Computed values

NaBa2Ta3O9 [P-3m1] by HSE06 => density of states within about 0.4 eV of the Fermi level 0.171 states/eV per atom
Sc2ZrIn [I4/mmm] by BEEF-vdW (remark: without LO-TO splitting) => highest zone-center phonon frequency 229 cm⁻¹
YLaK₂O₄ [P2/m], rubidium replacing potassium (site 2 of 2), 1/8 substitution by HSE06 => substitution energy 0.32 eV
Hf2NiZnN [P4/nmm], (100) surface, 6.8 Å film by PBEsol => surface energy 1.95 J/m²
gallium phosphide GaP [P42/mnm, No. 136], (001) facet, thickness t = 7.7 Å by SCAN+rVV10 => ionization potential 5.75 eV [experiment: GaP (F-43m): ionisation energy = 6 eV (approximate)]
Ta-Mo compound Ta3Mo13 [Pm-3m, No. 221] by MACE-MPA-0 (machine-learned potential) => volume 16.1 Å³ per atom
SnGe4Si9 [R3m], neutral H interstitial, 42-atom cell, from the pure elements by LDA (remark: doubtful: it includes the strain energy of another functional's geometry) => formation energy 1.13 eV
Cu3AsSe4 [I-42m] by BLYP => density of states within about 0.4 eV of the Fermi level 0.398 states/eV per atom
Sc-Ag-Sn compound ScAgSn [P-6m2, No. 187], (11-20) facet, thickness t = 9.3 Å by vdW-DF (remark: doubtful: it includes the strain energy of another functional's geometry) => surface energy 0.90 J/m²
Sr-In-Bi compound Sr2In3Bi2 [C2/m, No. 12] by rVV10 => density of states within about 0.2 eV of the Fermi level 0.490 states/eV per atom
palladium platinum silver oxide PdPtAg2O4 [P2/m, No. 10] by r2SCAN (remark: doubtful: the gap is so narrow that the bands may be inverted) => mean electron effective mass 0.81 electron masses
Sc4ZrAg [P4/mmm] by HSE06 (remark: doubtful: it includes the strain energy of another functional's geometry) => formation energy -0.05 eV per atom